crystal	system	method	remark	lg(D / cm² s⁻¹) at 100 °C, Fermi level at E_C, with trapping at charge 0	lg(D / cm² s⁻¹) at 200 °C, Fermi level at E_C, with trapping at charge 0	lg(D / cm² s⁻¹) at 300 °C, Fermi level at E_C, with trapping at charge 0	lg(D / cm² s⁻¹) at 400 °C, Fermi level at E_C, with trapping at charge 0
missing oxygen atom in the amorphous InGaZnO4 network	S1 (168-atom structural model)	HSE06 + transition-state theory with r²SCAN prefactors	a learned potential made the glass; not checked against measurements; the highest saddle's energy is only estimated	-22.8	-18.2	-15.3	-13.2